Computed values

Calculations on GeSi4Sn3 (Cm) with v2-sregTM yield a calculated E_gap of 0.00 eV. With PBEsol+DMFT, we obtain for VTaNbC3 (C2) a calculated E_gap of 0.00 eV. With HSE06, we obtain for YAgO2 (P63/mmc) (at 12 GPa) a calculated E_gap of 4.05 eV. With HSE06, we obtain for Mg4SeTe3 (R3m) a calculated E_gap of 2.81 eV.